DFT results

Ag₂BaIn₂Mg (C2/m, #12), Sr_Ba, substitution level 1/4 by SOGGA → density of states within about 0.4 eV of the Fermi energy 0.495 states/eV per atom
C₄TaTi₄V₃ (R3m, #160), Zr_Ti (site 2 of 2), substitution level 1/8 by OFR2 → density of states within about 0.4 eV of the Fermi energy 0.784 states/eV per atom
ordered Ga₀.₂₅Al₀.₇₅N (I4̄2m, #121), neutral V_Al (site 1 of 2), 40-atom host supercell by r²SCAN → avg. 1NN radial relaxation around the defect (+ outward, − inward) 0.216 Å, greatest distance moved by any host atom 0.216 Å
Cd₃Mg₃S₈Zn₂ (P4̄, #81), Be_Mg (site 1 of 2), substitution level 1/6 by GGA-PBEsol → substitution energy 0.92 eV
CrRu₂Sn (R3̄m, #166) by PBEsol+DMFT → largest lasting magnetic moment of any d shell in the paramagnetic regime 2.746 Bohr magnetons, highest instantaneous on-site magnetic moment of the d electrons 3.121 Bohr magnetons
breyite (CaSiO3) (P-1), Sr substituting for Ca (site 1 of 3), 1 in 6 by r²SCAN-L → calculated widest band gap in the vicinity of the Fermi level 4.969 eV, calculated HOMO-LUMO energy gap ΔEHL 4.969 eV
A15 Cr₃Ru by GGA-PBEsol → density of states within about 0.4 eV of the Fermi energy 1.299 states/eV per atom
Bi₂IInSe₄ (C2/m, #12), neutral Krᵢ, 24-atom cell, chemical potentials of the pure elements by SevenNet-0 (machine-learned potential) → formation enthalpy 2.37 eV
AuBiSn (P3m1, #156), Li_Sn, substitution level 1/9 by rMS-RPBEl (remark: doubtful) → density of states within about 0.4 eV of the Fermi energy 0.516 states/eV per atom
Al₂Ti(101̄0) slab (P6₃/mmc, #194), 13.2 Å thin film by PET-OMAD-S (machine-learned potential) → surface energy per unit area 1.59 J/m^2
PuSe (Fm3̄m, #225) by rVV10 → magnetic moment 2.90 μ_B/atom
O₃ScY (R3, #146) by r²SCANh → calculated widest band gap in the vicinity of the Fermi level 5.803 eV, calculated HOMO-LUMO energy gap ΔEHL 5.803 eV [experiment: O3ScY (amorphous): band gap 6.0 eV (film)]
O₆PbSnSr₂ (P2₁/c, #14), Sb_Pb, substitution level 1/4 by r²SCAN → unit-cell parameter a 5.802 Å, b lattice parameter 5.855 Å, lattice parameter c 10.05 Å, mean dopant-site bond length (CN = 6) 2.018 Å, volume change per atom -0.279 %
HfMoSi(101̄0) slab (P6̄2m, #189), 18.2 Å thin film by HSE → WF 4.12 eV
2H-SeZn, Bi_Se, substitution level 1/18 by DFT-LDA (remark: doubtful) → cell spin magnetic moment 0.458 Bohr magnetons, highest spin magnetic moment among all atomic sites 0.171 Bohr magnetons
NTiZr₂(100) slab (Immm, #71), 9.9 Å thin film by r²SCAN+SOC (remark: doubtful: it includes the strain energy of another functional's geometry) → surface energy per unit area 2.35 J/m^2
Ga₅Mn₂, (100)-oriented film, ca. 9 Å thick, outermost gallium exchanged for aluminum by HSE → calculated Eg 0.00 eV
YPtGa4 (Cmcm) by r²SCAN+SOC → density of states within about 0.4 eV of the Fermi energy 0.258 states/eV per atom
ordered Cd₀.₅Hg₀.₅S (Cmmm, #65) by TM → mean atomic volume 26.8 Å^3/atom
B₂CPt₂Th(100) slab (I4/mmm, #139), 7.6 Å thin film by HSE → density of states within about 0.2 eV of the Fermi energy 0.496 states/eV per atom
Hf3Zr5In2Bi2 (Imm2) by r²SCAN → mean Zr–neighbor distance (14 nearest neighbors) 3.306 Å
At₂Pb (R3̄m, #166), 2D sheet, thickness of 2 layers by LAK → directional harmonic mean hole mass ⟨1/mh*⟩⁻¹ 1.035 m0
Cd₂Mg₂Te₅Zn (Cm, #8), As_Te (site 1 of 5), substitution level 1/15 by r²SCAN+D3(BJ)-ATM → substitution energy 1.93 eV
Hg₂S₃Se₃Zn₄ (P1, #1), Bi_S (site 2 of 3), substitution level 1/6 by PET-OMAD-S (machine-learned potential) → substitution energy 2.32 eV
Ti3Ir2CuGaAl2 (Amm2) by GGA-PBEsol → density of states within about 0.4 eV of the Fermi energy 0.514 states/eV per atom
TaNbN2 (P-62m) by GGA-PBEsol → calculated Eg 0.00 eV
ordered ZnS₀.₅Se₀.₅ (Pmm2, #25), P_S (site 1 of 3), substitution level 1/6 by DFT-LDA → calculated widest band gap in the vicinity of the Fermi level 1.530 eV, calculated HOMO-LUMO energy gap ΔEHL 0.000 eV
GeRh₂Zn(110) slab (Fm3̄m, #225), 8.4 Å thin film by PET-MAD-S 1.6 (machine-learned potential) → surface energy per unit area 1.41 J/m^2
AgInTe₃Zn (Cm, #8) by PET-OMat-S (machine-learned potential) (remark: without LO-TO splitting) → highest Γ-point phonon frequency 174 cm-1
NdSe₂Tl(112̄0) slab (R3̄m, #166), 4.2 Å thin film by GGA-PBEsol (remark: not the ground state) → magnetic moment 0.75 μ_B/atom
AgAlCdHgS₄ (Ama2, #40) by r²SCAN+D3(BJ) (remark: doubtful: it includes the strain energy of another functional's geometry) → enthalpy of formation -0.67 eV per atom
AgNb₆Pt (Pm3̄, #200) by WC → density of states within about 0.4 eV of the Fermi energy 1.071 states/eV per atom